Computed values

| compound | space group | case | experimental value | functional | remark | result |
|---|---|---|---|---|---|---|
| Hf2(CN2)N2 | P-3m1 | - | - | HSE06, on r2SCAN's cells | - | HSE06 band gap pressure coefficient 14 meV per GPa; HSE06 band gap volume deformation potential -2.64 eV |
| (110) ZrSi2O6 surface | C2/c | - | - | r2SCAN | - | surface energy σ 0.96 J/m² |
| NaMgVO4 | Cmcm | - | - | the RPA on formation and cohesion (on r2SCAN's orbitals) | - | random-phase-approximation (RPA) formation energy -2.59 eV/atom |
| Ba2ZnMoO6 | Fm-3m | - | - | r2SCAN | - | bulk modulus B 141 GPa |
| SrIn2I8 | I422 | (103) surface | - | r2SCAN+rVV10 | may be polar | surface energy σ 0.12 J/m² |
| CdAs2O6 | P-31m | - | - | AFQMC on cohesion (with the RPA's size correction) | - | cohesive energy from auxiliary-field quantum Monte Carlo 4.112 eV/atom; ratio of the correlation contribution to the total cohesive energy 56 % |
| BaAl2O(BO3)2 | R32 | - | - | diffusion Monte Carlo on cohesion (with LDA's fixed nodes) | - | atomisation energy per atom calculated with diffusion QMC 6.49 eV/atom |
| cubic K2SiH6 | - | - | - | r2SCAN | - | magnetic moment per atom 0.00 Bohr magnetons per atom |
| AgSbTe | Pnma | - | - | r2SCAN+rVV10 | - | cell volume per atom 32.6 A^3/atom |
| V3MoO6 | R3 | transition: Néel | - | HSE06 fit to orders, Monte Carlo | - | Néel temperature from HSE06 energy mapping 245 K |
| In3AlSb4 | P-43m | - | - | HSE06 | - | calculated smallest valence-to-conduction band separation at the same k-point 0.84 eV |
| ZrCr2 | Cmcm | - | ZrCr2 (C15, Fd-3m): bulk modulus = 162 GPa | r2SCAN | - | bulk modulus B 81 GPa |
| Cd2SnSe4 | Imma | start: HSE06 | - | G0W0@HSE06 with spin-orbit coupling | - | energy margin of the topological classification (G0W0) 0.96 eV; E_inv (G0W0, negative for inverted bands) 0.96 eV |
| NaBaAs | P-62m | - | - | r2SCAN | - | theoretical density 4.29 g/cm^3; energy relative to competing phases -74 meV/atom; cohesive energy 3.07 eV/atom |
| ZrCuSn | Pnma | (112) surface | - | r2SCAN | - | work function φ 4.27 eV |
| YAlO3 | Pnma | - | formation enthalpy = -1813.4 kJ/mol (perovskite, 298 K) | r2SCAN | - | E_f -3.64 eV/atom |
| Th2GeN2 | I4/mmm | compare: mixture | - | LDA against the same mixture relaxed again | - | LDA decomposition energy (compound minus competing-phase mixture) 101 meV/atom |
| Ti3AlC4 | Pm-3m | - | - | the RPA on formation and cohesion (on r2SCAN's orbitals) | from hcp Ti | random-phase-approximation (RPA) formation energy -0.512 eV/atom |
| Bi3O5 | C2/m | (11-1) surface | - | r2SCAN+rVV10 | - | surface energy σ 0.51 J/m² |
| TiFeAs | Pnma | - | - | r2SCAN | - | bulk modulus B 147 GPa |
| BaSn3S4 | Pm | - | - | r2SCAN+rVV10 | - | magnetic moment per atom 0.00 Bohr magnetons per atom |
| 312 MAX phase Ti3GeC2 | - | temperature: 1600 | - | PET-MAD, by classical dynamics | - | average linear CTE (300–1600 K, MD with a universal MLIP) 9.5 ppm/K |
| MnF3 | C2/c | - | - | r2SCAN+U | - | calculated bandgap energy 0.73 eV |
| CaSn(BO3)2 | R-3 | - | - | HSE06 | - | calculated smallest valence-to-conduction band separation at the same k-point 6.24 eV; calculated Eg^SOC 5.88 eV |